Simulation summary

## HfC (P63mc), (11-20) surface, 9.4 Å film
PBEsol results
specific surface energy: 2.1 J/m^2
observed: HfC (phase not stated): mean surface energy = 1.825 J/m² (1773 K, multiphase equilibrium)

## (110) CoNiGeSi surface (Pmc21, #26), 8.4 Å thin film
PET-OMat-S (machine-learned potential) results
specific surface energy: 1.4 J/m^2

## Li4NCl (R-3m), (11-20) surface, 3.6 Å film
PET-MAD-S 1.6 (machine-learned potential) results
specific surface energy: 0.4 J/m^2

## (11-20) CdHgSSe surface (R3m, #160), 8.5 Å thin film
PET-OMat-S (machine-learned potential) results
specific surface energy: 0.2 J/m^2

## (11-20) CoNiSi4 surface (R-3m, #166), 5.7 Å thin film
vdW-DF-C09 results
remark: doubtful: it includes the strain energy of another functional's geometry
specific surface energy: 2.0 J/m^2

## (100) ZrCuSiAs surface (P4/nmm, #129), 7.3 Å thin film
SevenNet-l3i5 (machine-learned potential) results
specific surface energy: 1.4 J/m^2

## (100) Sc3CoC4 surface (Immm, #71), 5.1 Å thin film
r²SCAN results
specific surface energy: 2.5 J/m^2

## cubic BAs (F-43m), (110) surface, 5.1 Å film
PBE+D3(BJ) results
remark: doubtful: it includes the strain energy of another functional's geometry
specific surface energy: 1.8 J/m^2

## (11-20) ordered Mg0.5Zn0.5O surface (R-3m, #166), 4.6 Å thin film
MACE-MPA-0 (machine-learned potential) results
specific surface energy: 1.8 J/m^2

## (010) HfTa3 surface (Cmmm, #65), 7.1 Å thin film
PET-OMAD-S (machine-learned potential) results
specific surface energy: 2.1 J/m^2

## (010) CSi2N4 surface (P21/m, #11), 4.1 Å thin film
PBE results
remark: doubtful: it includes the strain energy of another functional's geometry
specific surface energy: 1.9 J/m^2

## trigonal Te (P3121), (0001) surface, 6.0 Å film
PBE+D3(BJ) results
specific surface energy: 0.4 J/m^2

## (010) Hf3CN2 surface (Immm, #71), 4.6 Å thin film
revPBE results
remark: doubtful: it includes the strain energy of another functional's geometry
specific surface energy: 1.5 J/m^2

## (11-20) ordered Cd0.2Zn0.8Se surface (R3m, #160), 6.1 Å thin film
PBE results
remark: doubtful: it includes the strain energy of another functional's geometry
specific surface energy: 0.3 J/m^2

## (001) α-PbO2-type SnO2 surface (Pbcn, #60), 10.5 Å thin film
r²SCAN results
specific surface energy: 1.7 J/m^2

## (111) fluorite-type PtAl2 surface (Fm-3m, #225), 13.6 Å thin film
PBE results
remark: doubtful: it includes the strain energy of another functional's geometry
specific surface energy: 1.2 J/m^2

## (001) SrCaSi surface (Pnma, #62), 9.0 Å thin film
PET-OMat-S (machine-learned potential) results
specific surface energy: 0.5 J/m^2

## (010) WCu surface (Cmme, #67), 8.2 Å thin film
LDA results
specific surface energy: 2.6 J/m^2

## (11-20) ordered Sc0.5In0.5N surface (R-3m, #166), 8.2 Å thin film
PET-OMat-S (machine-learned potential) results
specific surface energy: 1.9 J/m^2

## (11-20) ordered Ga0.5Al0.5P surface (R3m, #160), 3.9 Å thin film
PBEsol results
specific surface energy: 0.8 J/m^2

## (001) ZnBi surface (Pbca, #61), 8.2 Å thin film
LDA results
specific surface energy: 0.3 J/m^2

## (010) ordered Hf0.5Zr0.5O2 surface (Pc, #7), 10.5 Å thin film
PBEsol results
specific surface energy: 1.5 J/m^2

## B20 NiSi (P213), (001) surface, 4.5 Å film
PBE results
specific surface energy: 0.9 J/m^2

## (010) In3Al2GaP3As3 surface (Cm, #8), 12.3 Å thin film
PET-OMAD-S (machine-learned potential) results
specific surface energy: 0.7 J/m^2